DFT results

LaGaSc2O6 (space group R3), neutral Sc vacancy (site 2 of 2), 40-atom cell by r2SCAN => net spin magnetisation per cell 3 μ_B, largest local spin magnetic moment μ_spin 0.372 μ_B